Computed values

With DD-r2SCAN, we obtain for Os_{Si} in alpha-quartz silica (ground-state configuration in each charge state) (remark: the spin is unsure; not checked against measurements) a (+/0) defect level above the top of the valence band of 4.60 eV, a linear pressure coefficient of ε(+1/0) − E_VBM of 25 meV/GPa and a shift per unit pressure of the (+1/0) trap depth measured from the conduction band edge, EC − ET of 104 meV/GPa.

Calculations on single Rh atom on freestanding pristine monolayer 1T-HfSe2 with HSE06+rVV10 on r2SCAN+rVV10 geometries (remark: not checked against measurements; may not be converged) yield an Eb for penetration through the sheet, from the landing site of 1.63 eV.

Calculations on the gas-phase dissociative ionization e⁻ + c-C4H6F2 → C4H5F2⁺ (SMILES FC1(F)[CH]CC1) (rearranged) + H + 2 e⁻ (parent molecule: 1,1-difluorocyclobutane) with PBE0-D3(BJ)//ωB97X-D3(BJ) yield a reaction threshold energy from thermochemistry at 0 K of 11.24 eV.

With transition-state theory on r2SCAN+rVV10, we obtain for tetrakis(dimethylamido)molybdenum adsorbed on a full inhibitor layer of (dimethylamino)trimethylsilane (bound by SiMe3(NMe2) → SiC5H14N* + ½ H2; 2.0 per nm²), less one molecule per cell, on bare Mo(110) slab (1.54 nm² supercell, gas pressure 10 Pa) (remark: not checked against measurements; with estimated vibrations) a log10 of the equilibrium fractional coverage by the intact molecule at 250 °C, ignoring reactions of 0.0.

With harmonic transition-state theory on rev-vdW-DF2, we obtain for splitting of RhCl(PF3)2* into RhCl(PF3)* and PF3* on the (111) face of rhodium with preadsorbed hydrogen at 5.1 × 10¹⁴ cm⁻² (supercell area of 1.57 nm²) (remark: this method missed its lab check on clean surfaces' barriers; it may split as it lands; may be too fast, as any rise to the separated fragments isn't counted) a log10 kf(200 °C) in s⁻¹ of 9.9, a log10 kf(300 °C) in s⁻¹ of 10.4 and a log10 kf(400 °C) in s⁻¹ of 10.8.

Calculations on a Zn atom (neighbours O at 1.92, 1.94 and 1.99 Å; nearest metal Ga at 2.90 Å; 4.47 Å from the defect) with the most spin in its sphere at an O vacancy holding one H (charge 0; as H on metal; the missing O was bonded to 3 In and 1 Ga; nearest metals Ga at 1.7 Å, In at 2.0 Å, In at 2.3 Å, In at 2.5 Å and Ga at 3.4 Å) in amorphous InGaZnO4 with HSE06 on r2SCAN geometries (remark: a learned potential made the glass; this form is never the stable one in HSE06) yield a s-orbital spin population in the atom's PAW sphere of 0.078 electrons, a p spin population ρp inside the atom's PAW sphere of 0.062 electrons and a d-projected spin population within the atomic PAW sphere of -0.001 electrons.

Calculations on antipolar ZrO2 (orthorhombic, Pbca, No. 61) with cation-site occupancies of 6.25% Y and 6.25% Sc and a compensating O-site vacancy fraction of 3.12% (cell and ions relaxed to zero stress, single Zr28Y2Sc2O62 SQS cell) with r2SCAN+rVV10 yield an effective number of nearest neighbors of Y of 6.7, an average bond distance of Y to its bonded neighbors of 2.282 Å, an effective number of nearest neighbors of Zr of 6.6, an average bond distance of Zr to its bonded neighbors of 2.142 Å, an effective number of nearest neighbors of Sc of 6.3 and an average bond distance of Sc to its bonded neighbors of 2.142 Å.

Calculations on the gas-phase reaction AlMe2(O2CH) → AlHMe2 + CO2 with transition-state theory on ωB97M-V//PBE0-D3(BJ) (remark: not checked against measurements; the saddle lies below the separated products) yield a log10 of the high-pressure-limit unimolecular rate constant k∞ in s⁻¹ at 200 °C of -7.1, a log10 of the high-pressure-limit unimolecular rate constant k∞ in s⁻¹ at 300 °C of -3.4 and a log10 of the high-pressure-limit unimolecular rate constant k∞ in s⁻¹ at 400 °C of -0.8.